## La5CuBi3 in P63/mcm
BLYP results
electronic DOS in a window of about ±0.4 eV centered on the Fermi energy: 1.107 states/eV per atom

## NbIrNiZn in I-4m2, substitutional Co impurity at the Ni site, 1/8 substitution
DFT (r2SCAN) results
remark: doubtful: the average over energy may be far from the value at the Fermi level itself, and can even change the other way
electronic DOS in a window of about ±0.4 eV centered on the Fermi energy: 0.456 states/eV per atom

## MgLaPd2Ga in I-4m2, Ge substituting for Ga, 1 in 5
DFT (r2SCAN) results
electronic DOS in a window of about ±0.4 eV centered on the Fermi energy: 0.570 states/eV per atom

## Ta2V2C3 in P-1, Zr substituting for Ta, 1 in 10
optB88-vdW results
electronic DOS in a window of about ±0.4 eV centered on the Fermi energy: 0.503 states/eV per atom

## Ca3Ag4Al7 in P-1, neutral Al vacancy defect (10-fold site), supercell size: 28 atoms
HSE03 results
electronic DOS in a window of about ±0.4 eV centered on the Fermi energy: 0.357 states/eV per atom

## TaSn2Se6, neutral Se antisite on the Sn site in a sheet, supercell size: 27 atoms
r2SCAN+SOC results
electronic DOS in a window of about ±0.4 eV centered on the Fermi energy: 0.276 states/eV per atom

## Ta4SbS7 in C2/m, near configuration
HSE03+SOC results
electronic DOS in a window of about ±0.4 eV centered on the Fermi energy: 0.395 states/eV per atom

## Rh6In3B2Sn2 in P-62m, neutral Sn antisite on the In site, supercell size: 26 atoms
MS-B86bl results
electronic DOS in a window of about ±0.4 eV centered on the Fermi energy: 0.320 states/eV per atom

## In3S4 in P-1, P substituting for S (5-fold site), 1 in 20
DFT (r2SCAN) results
electronic DOS in a window of about ±0.4 eV centered on the Fermi energy: 0.177 states/eV per atom

## VW8Mo4 in R-3m
hybrid DFT (HSE06) results
electronic DOS in a window of about ±0.4 eV centered on the Fermi energy: 0.350 states/eV per atom

## La2SbTe3 in P4/nmm, substitutional P impurity at the Te site (site 1 of 3), 8.33% P doping
DFT (r2SCAN) results
electronic DOS in a window of about ±0.4 eV centered on the Fermi energy: 0.243 states/eV per atom

## Ti2Ni9Sb in P4/mmm, neutral Ni vacancy defect (site 2 of 4), supercell size: 48 atoms
HISS results
electronic DOS in a window of about ±0.4 eV centered on the Fermi energy: 0.290 states/eV per atom

## Zr2Ti4NbN7 in R-3m
hybrid DFT (HSE06) results
electronic DOS in a window of about ±0.4 eV centered on the Fermi energy: 0.329 states/eV per atom

## Ba2MgAg3Zn4 in C222
DFT (r2SCAN) results
electronic DOS in a window of about ±0.4 eV centered on the Fermi energy: 0.560 states/eV per atom

## Ti2PtAl3 in Cmmm
v2-sregTM results
electronic DOS in a window of about ±0.4 eV centered on the Fermi energy: 0.629 states/eV per atom

## PdCu5 in Cmmm, substitutional Ag impurity at the Cu site (site 1 of 3), 1/30 substitution
r2SCAN+SOC results
electronic DOS in a window of about ±0.4 eV centered on the Fermi energy: 0.295 states/eV per atom

## MgLa4N in P-1
DFT-PBEsol results
electronic DOS in a window of about ±0.4 eV centered on the Fermi energy: 1.017 states/eV per atom

## TaWMo2Se8 in Imm2, V substituting for Mo, 1 in 4
r2SCAN+D3(BJ) results
remark: doubtful: the cells may differ in a second way, such as a distortion that only some of them made, so their differences needn't come from the stated change
electronic DOS in a window of about ±0.4 eV centered on the Fermi energy: 0.387 states/eV per atom

## TiCoAl in I4mm, substitutional Zr impurity at the Ti site, 1/9 substitution
hybrid DFT (HSE06) results
electronic DOS in a window of about ±0.4 eV centered on the Fermi energy: 0.613 states/eV per atom

## VRh2Ga in P4/mmm, neutral Ga antisite on the Rh site, supercell size: 32 atoms
DFT (r2SCAN) results
electronic DOS in a window of about ±0.4 eV centered on the Fermi energy: 0.597 states/eV per atom

## La2Rh3Al in R-3m, neutral H in an interstitial position, supercell size: 24 atoms
rev-vdW-DF2 results
electronic DOS in a window of about ±0.4 eV centered on the Fermi energy: 0.451 states/eV per atom

## Co2Ga3 in P-3m1, neutral Ga antisite on the Co site, supercell size: 30 atoms
DFT-PBEsol results
electronic DOS in a window of about ±0.4 eV centered on the Fermi energy: 0.674 states/eV per atom

## Ta4W3 in R-3m, substitutional Sc impurity at the Ta site (next to 5 Ta and 3 W), 1/16 substitution
DFT (r2SCAN) results
electronic DOS in a window of about ±0.4 eV centered on the Fermi energy: 0.811 states/eV per atom

## Hf3AuCu2Zn3 in P31m
r2SCAN-L results
electronic DOS in a window of about ±0.4 eV centered on the Fermi energy: 0.576 states/eV per atom